First-principles data

With PBEsol on HSE06 geometries, we obtain for an O vacancy complexed with Ga on the Hf site (VO–GaHf) in HfZrO₄ [Pc] (polar orthorhombic phase, Hf and Zr in alternate (001) planes, charge -2, spin 1/2, on the O site with 2 Hf and 1 Zr at a mean 2.11 Å, about C1 symmetry, nucleus: Zr with 7 O at 2.04 to 2.25 Å, 3.52 Å from the atom with the most spin) (remark: hardly checked against measurements for such a metal; much of the isotropic part may be the PAW potential's error; the isotropic part is numerically unsure by about 3 MHz; the orbital term is left out, and may be large; the isotropic part lacks core polarization) an isotropic ⁹¹Zr hyperfine coupling a of -7.99 MHz. With DD-PBE0 on HSE06 geometries, we obtain for N on the O site complexed with Cl on the O site (NO–ClO) in monoclinic ZrO₂ [P2₁/c] (charge +3, spin 1/2, on the O site with 3 Zr at a mean 2.09 Å and the O site with 3 Zr at a mean 2.09 Å, about C1 symmetry, nucleus: Zr with 7 O at 2.03 to 2.28 Å, 3.1 Å from the atom with the most spin) (remark: the isotropic part is numerically unsure by about 3 MHz; the isotropic part lacks core polarization) an isotropic ⁹¹Zr hyperfine coupling a of -19.1 MHz.